Calculated properties

Calculations on the 193Ir Mössbauer spectrum of IrPtRuTi [Pmmm, orthorhombic] with DFT (r2SCAN) yield an isomer shift against Ir metal (Ir) of 0.84 mm/s.
Calculations on the 193Ir Mössbauer spectrum of BIr2MgNi [P4/mmm, tetragonal] with DFT (r2SCAN) yield an isomer shift against Ir metal (Ir) of -0.35 mm/s.
With DFT (r2SCAN), we obtain for the 193Ir Mössbauer spectrum of CoIr [I41/amd, tetragonal] an isomer shift against Ir metal (Ir) of 0.75 mm/s.
With DFT (r2SCAN), we obtain for the 193Ir Mössbauer spectrum of IrTlPbH6 [P3m1] an isomer shift against Ir metal (Ir) of 0.48 mm/s.
Calculations on the 193Ir Mössbauer spectrum of Fe4IrW [F-43m, cubic] with DFT (r2SCAN) yield an isomer shift against Ir metal (Ir) of 0.20 mm/s and a quadrupole splitting (Ir) of 0.00 mm/s.
With DFT (r2SCAN), we obtain for the 193Ir Mössbauer spectrum of InIr2Mo [P4/mmm, tetragonal] an isomer shift against Ir metal (Ir) of 0.28 mm/s.
With DFT (r2SCAN), we obtain for the 193Ir Mössbauer spectrum of Cr4IrMo [F-43m, cubic] an isomer shift against Ir metal (Ir) of 0.74 mm/s.
With DFT (r2SCAN), we obtain for the 193Ir Mössbauer spectrum of Ni6IrZn3 [P21/m] an isomer shift against Ir metal (Ir) of 0.88 mm/s.
With DFT (r2SCAN), we obtain for the 193Ir Mössbauer spectrum of Al4IrY [Cmcm, orthorhombic] an isomer shift against Ir metal (Ir) of 1.22 mm/s.
Calculations on the 193Ir Mössbauer spectrum of GeIrSc [Pnma, orthorhombic] with DFT (r2SCAN) yield an isomer shift against Ir metal (Ir) of 0.01 mm/s.
Calculations on the 193Ir Mössbauer spectrum of Rb2LiIrH6 [P-3m1] with DFT (r2SCAN) yield an isomer shift against Ir metal (Ir) of 0.21 mm/s.
With DFT (r2SCAN), we obtain for the 193Ir Mössbauer spectrum of Sr2Ir2Al [Immm] an isomer shift against Ir metal (Ir) of 1.42 mm/s.
Calculations on the 193Ir Mössbauer spectrum of InIrRhY [F-43m, cubic] with DFT (r2SCAN) yield an isomer shift against Ir metal (Ir) of -0.42 mm/s and a quadrupole splitting (Ir) of 0.00 mm/s.
Calculations on the 193Ir Mössbauer spectrum of FeGa2Ir4Mg [P4/mmm, tetragonal] with DFT (r2SCAN) yield an isomer shift against Ir metal (Ir) of -0.83 mm/s.
With DFT (r2SCAN), we obtain for the 193Ir Mössbauer spectrum of BBa2Ga2Ir2 [C2/m, monoclinic] an isomer shift against Ir metal (Ir) of 0.94 mm/s.
Calculations on the 193Ir Mössbauer spectrum of Cu3IrLa6O16Sr2 [C2/m, monoclinic] with DFT (r2SCAN) yield an isomer shift against Ir metal (Ir) of -0.99 mm/s.
With DFT (r2SCAN), we obtain for the 193Ir Mössbauer spectrum of Ba2Ir2Ga [C2/c] an isomer shift against Ir metal (Ir) of 1.41 mm/s.
Calculations on the 193Ir Mössbauer spectrum of Hf6In2Ir [P-62m, hexagonal] with DFT (r2SCAN) yield an isomer shift against Ir metal (Ir) of 2.53 mm/s.
With DFT (r2SCAN), we obtain for the 193Ir Mössbauer spectrum of CuIr2Ta [I4/mmm, tetragonal] an isomer shift against Ir metal (Ir) of 0.64 mm/s.
With DFT (r2SCAN), we obtain for the 193Ir Mössbauer spectrum of Ba2IrO4 [I41/acd, tetragonal] an isomer shift against Ir metal (Ir) of -1.43 mm/s.
Calculations on the 193Ir Mössbauer spectrum of InIrRuY2 [Imm2, orthorhombic] with DFT (r2SCAN) yield an isomer shift against Ir metal (Ir) of 1.74 mm/s.
Calculations on the 193Ir Mössbauer spectrum of YCoIrB2 [I-4m2] with DFT (r2SCAN) yield an isomer shift against Ir metal (Ir) of 1.26 mm/s.
Calculations on the 193Ir Mössbauer spectrum of IrNi5Rh6 [Cmmm, orthorhombic] with DFT (r2SCAN) yield an isomer shift against Ir metal (Ir) of 0.84 mm/s.
With DFT (r2SCAN), we obtain for the 193Ir Mössbauer spectrum of AgBaF6Ir [P312, trigonal] an isomer shift against Ir metal (Ir) of -3.16 mm/s.